Calculated properties

[r²SCAN+rVV10] LiAl(NH2)4 (P21/c): electric field gradient (EFG) Vzz at lithium nuclei = 0.097 ×10²¹ V/m², Li quadrupolar asymmetry parameter ηQ = 0.65, abs(CQ) for Li = 0.094 MHz, position of the highest-frequency peak in the lithium NQR spectrum = 0.050 MHz, electric field gradient (EFG) Vzz at aluminum nuclei = 0.45 ×10²¹ V/m², Al quadrupolar asymmetry parameter ηQ = 0.87
[r2SCAN] SrTiRh (P4/nmm): plasma frequency = 2.45 eV, root-mean-square Fermi velocity = 2.48 ×10⁵ m/s, bulk resistivity × electron mean free path = 23.0 ×10⁻¹⁶ Ω m², lowest free-carrier plasma energy = 1.37 eV, maximum plasma energy ħω_p = 2.84 eV, ρλ along the most favorable axis = 17.6 ×10⁻¹⁶ Ω m²
[r²SCAN+U] Fe₂MoO₄ (iron molybdenum oxide) (C2/m): pressure derivative of the band gap = -1.8 meV/GPa, calculated dE_g/d ln V = 0.32 eV, calculated volume deformation potential of the minimum direct band gap = 0.06 eV, d ln M/d ln V = 0.22, bulk modulus of elasticity = 183 GPa
[r2SCAN] Y₃Sc intermetallic (Imm2): reflectance at 450 nm = 57 %, reflectance at 550 nm = 54 %, reflectance at 633 nm = 54 %, reflectance at 650 nm = 53 %